1. molybdenum monocarbide (MoC), (10-10)-oriented slab, roughly 8 Å in thickness, outermost C sites occupied by P: PBEsol mean nearest-neighbour (NN) spacing 2.170 Å, vertical distance between the top and bottom atoms 7.628 Å, minimum distance d_min from a substitution site to any atom in the rest of the slab 2.482 Å
2. GdFeO3-type barium zirconium trisulfide, (1 0 0) face, slab thickness = 14.2 Å: PBEsol mean nearest-neighbour (NN) spacing 2.581 Å, slab thickness d between the centres of the outermost atoms 13.29 Å, min. internuclear distance 2.342 Å
3. B₃N₂P (space group No. 44), (1 0 0) face, slab thickness = 6.9 Å: LDA mean nearest-neighbour (NN) spacing 1.587 Å, slab thickness d between the centres of the outermost atoms 6.315 Å, min. internuclear distance 1.457 Å
4. Sn₂TiS₆ (space group No. 12), 2D sheet, 2-layer stack: PBE+D3(BJ) mean nearest-neighbour (NN) spacing 2.499 Å, vertical distance between the top and bottom atoms 8.816 Å, mean layer spacing 5.747 Å
5. KCNS (space group No. 57), (0 1 0) face, slab thickness = 9.9 Å: r2SCAN mean nearest-neighbour (NN) spacing 1.706 Å, slab thickness d between the centres of the outermost atoms 8.788 Å, min. internuclear distance 1.175 Å
6. ZnSnCTe (space group R3m), (11-20) surface, 7.6 Å film: PBEsol mean nearest-neighbour (NN) spacing 2.169 Å, slab thickness d between the centres of the outermost atoms 6.926 Å, min. internuclear distance 1.946 Å
7. Sn4SSe2Te (space group Pm), sheet, 2 layers: rev-vdW-DF2 mean nearest-neighbour (NN) spacing 2.765 Å, vertical distance between the top and bottom atoms 20.16 Å, mean layer spacing 11.62 Å
8. carbon (C) (space group No. 166), 2D sheet, 5-layer stack: rev-vdW-DF2 mean nearest-neighbour (NN) spacing 1.423 Å, vertical distance between the top and bottom atoms 13.66 Å, mean layer spacing 3.414 Å
9. β-brass (CuZn) (space group Pm-3m), (110) surface, 8.4 Å film: PBE mean nearest-neighbour (NN) spacing 2.572 Å, slab thickness d between the centres of the outermost atoms 6.668 Å, min. internuclear distance 2.556 Å
10. elemental gallium-I, (0 1 0) face, slab thickness = 3.8 Å: PBEsol mean nearest-neighbour (NN) spacing 2.663 Å, slab thickness d between the centres of the outermost atoms 1.427 Å, min. internuclear distance 2.663 Å
11. Nb₃CN₂ (space group No. 187), (11-20) face, slab thickness = 9.0 Å: PBE mean nearest-neighbour (NN) spacing 2.151 Å, slab thickness d between the centres of the outermost atoms 7.322 Å, min. internuclear distance 2.034 Å
12. Pb₃S₂Se (space group No. 44), (1 0 0) face, slab thickness = 4.3 Å: PBE mean nearest-neighbour (NN) spacing 2.786 Å, slab thickness d between the centres of the outermost atoms 2.326 Å, min. internuclear distance 2.752 Å